Calculations on ScZrFeSi2 (C2/m) with r²SCAN yield a ρλ along the worst axis of 40.1 ×10⁻¹⁶ Ω m².

Calculations on Ta4GaGe (P4/mcc) with r²SCAN yield a ρλ along the worst axis of 36.4 ×10⁻¹⁶ Ω m².

Calculations on TiTa2C2 (C2/c) with r²SCAN yield a ρλ along the worst axis of 20.5 ×10⁻¹⁶ Ω m².

Calculations on trigonal barium disilicide with r²SCAN yield a ρλ along the worst axis of 34.1 ×10⁻¹⁶ Ω m².

With r²SCAN, we obtain for ErCoGa5 (P4/mmm) a ρλ along the worst axis of 27.2 ×10⁻¹⁶ Ω m².

Calculations on HfTiCo2Ir2Zn2 (P-4m2) with r²SCAN yield a ρλ along the worst axis of 43.0 ×10⁻¹⁶ Ω m².

With r²SCAN, we obtain for Ca7Ge6 (Pnma) a ρλ along the worst axis of 102 ×10⁻¹⁶ Ω m² and a spin polarization P of the electric current of -22 %.

Calculations on MgZr2Ti (P4/mmm) with r²SCAN yield a ρλ along the worst axis of 21.7 ×10⁻¹⁶ Ω m².